Calculated properties

At the PBEsol on HSE06 geometries level, the Ag-H pair (Ag_Zn–Hᵢ) in ZnO (zinc oxide) (charge +1, spin 1/2, about Cs symmetry) (remark: sensitive to the k-mesh) shows a total spin-up minus spin-down population of the Ag atoms of 0.28 electrons, a total spin-up minus spin-down population of the H atoms of 0.00 electrons, a total spin-up minus spin-down population of the O atoms of 0.62 electrons and a total spin-up minus spin-down population of the Zn atoms of 0.10 electrons.